DFT results

Task: estimate the HSE06 result for Zn substituting for Tl (4-fold site) in Tl4ZrS4 in C2/m (1 in 12) (remark: doubtful: the k-mesh, or the interpolation on it, may be too coarse).
Answer: calculated widest band gap in the vicinity of the Fermi level 1.554 eV, calculated gap between the highest occupied and lowest unoccupied levels 0.035 eV, total spin moment ms of the cell 1 Bohr magnetons and largest atomic spin magnetic moment 0.129 Bohr magnetons

Task: estimate the SevenNet-0 (machine-learned potential) result for a neutral vacancy on the phosphorus sublattice in BaFeP in P4/nmm, no. 129 (24 atoms per supercell, pure elements as reference) (remark: doubtful: it relaxed to a cell whose proportions differ from the given one's by over 8%).
Answer: formation enthalpy 4.04 eV

Q: What does HSE06 give for a neutral vacancy on the tellurium sublattice in Ir2AuTe4 in Fd-3m, no. 227 (56 atoms per supercell, pure elements as reference) (remark: doubtful: it includes the strain energy of another functional's geometry)?
A: The formation enthalpy is 2.83 eV.

Q: What does PBEsol give for LaSc2Ga2 in I4/mmm, no. 139?
A: The density of states within about 0.4 eV of the Fermi energy is 1.034 states/eV per atom.

Task: estimate the PBEsol result for AgZn2Ga in R3m, no. 160.
Answer: density of states within about 0.4 eV of the Fermi energy 0.282 states/eV per atom

Task: estimate the r²SCAN result for a neutral vacancy on the lanthanum sublattice (site 2 of 2) in La3Rh9P2 in P-3m1, no. 164 (supercell of 28 atoms).
Answer: density of states within about 0.4 eV of the Fermi energy 0.769 states/eV per atom

Task: estimate the HSE06+D3(BJ) result for a nanosheet of RuSe2 in C2/m, no. 12 (1-layer-thick film) (remark: doubtful: this k-mesh is coarse for a metal).
Answer: IP 5.61 eV

Task: estimate the HISS result for the Ga2Al3As4Sb (010) surface in Imm2, no. 44 (6.1 Å thick film).
Answer: calculated energy gap 0.70 eV

Q: What does HSE06 give for neutral antisite scandium on the zirconium sublattice in ScZr4 in C2/m, no. 12 (supercell of 30 atoms)?
A: The density of states within about 0.4 eV of the Fermi energy is 1.137 states/eV per atom.

Q: What does PET-MAD-S 1.6 (machine-learned potential) give for a neutral vacancy on the arsenic sublattice in Ga4NP2As in P3m1, no. 156 (32 atoms per supercell, pure elements as reference)?
A: The formation enthalpy is 2.43 eV.

Task: estimate the PBEsol result for a neutral Mg vacancy in MgLa2CBi in P4/mmm (40-atom cell, from the pure elements) (remark: doubtful).
Answer: formation enthalpy 0.86 eV

Q: What does PBEsol give for a substitutional barium impurity at the strontium site (4-fold site) in Sr5Ag3 in Fmmm, no. 69 (substitution level 1/20)?
A: The density of states within about 0.4 eV of the Fermi energy is 0.714 states/eV per atom.

Task: estimate the r2SCAN+SOC result for the MgLaRhSi2 (100) surface in I-4m2, no. 119 (8.2 Å thick film).
Answer: work function φ 3.46 eV

Task: estimate the SOGGA result for a substitutional lead impurity at the tin site in Ba3MnSn2O9 in P-3m1, no. 164 (substitution level 1/4) (remark: doubtful: it includes the strain energy of another functional's geometry).
Answer: substitution energy E_sub 2.84 eV

Task: estimate the PET-MAD-S 1.6 (machine-learned potential) result for Sc4CS3 in Cmmm, no. 65.
Answer: G_Hill 76.61 GPa, polycrystalline Young's modulus (Hill) 183.2 GPa, highest zone-center phonon frequency of the computed cell 464.8 cm⁻¹, Poisson's ratio (Voigt–Reuss–Hill average) 0.196, polycrystalline longitudinal elastic wave velocity vl 7.489 km s⁻¹ and polycrystalline transverse sound velocity 4.606 km s⁻¹

Q: What does LDA give for S substituting for O in Ti3Cu3O in Fd-3m (1 in 4) (remark: doubtful: it includes the strain energy of another functional's geometry)?
A: The substitution energy E_sub is 3.80 eV.